- IGZO (InGaZnO4) (P2/m, #10), Hf incorporated on the In sublattice paired with interstitial O, Ga and Zn ordered in rows, charge 0, spin 1/2, on the In site with 6 O at a mean 2.19 Å, about Cs symmetry, nucleus: In with 6 O at 2.08 to 2.31 Å, 2.08 Å from the atom with the most spin, mean of 2 alike: PBEsol on HSE06 geometries (remark: this charge is never the stable one) quadrupole coupling eQVzz/h of ¹¹⁵In 233 MHz, net spin on the atom (in its Voronoi cell) -0.003 electrons
- bixbyite In2O3 (Ia-3), vacancy of In, charge +2, spin 3/2, on the In site with 6 O at a mean 2.19 Å, about C2 symmetry, nucleus: In with 5 O at 2.10 to 2.19 Å, 4.57 Å from the atom with the most spin, mean of 2 alike: hybrid DFT (HSE06) (remark: a lower, rearranged state exists; the state is in doubt; the ground state is unsure) quadrupole coupling eQVzz/h of ¹¹⁵In 290 MHz, field-gradient asymmetry η 0.22, net spin on the atom (in its Voronoi cell) -0.001 electrons, net s spin on the atom (in its PAW sphere) -0.001 electrons, net p spin on the atom (in its PAW sphere) -0.001 electrons, net d spin on the atom (in its PAW sphere) 0.001 electrons